{"compound": "Fe2HfTiO6", "space_group": "R3, rhombohedral", "method": "LDA", "remark": "doubtful: the run may have ended in a false, metastable or unconverged electronic or spin state", "density of states within about 0.2 eV of the Fermi level [states/eV per atom]": 0.611, "spin polarisation near the Fermi level [%]": -85.75, "largest spin moment on one atom [μB]": 3.084}
{"compound": "ZrTiTa2Si4", "space_group": "Pmm2", "system": "on the lattice of ZrTiV2Si4", "method": "LDA", "density of states within about 0.2 eV of the Fermi level [states/eV per atom]": 0.468}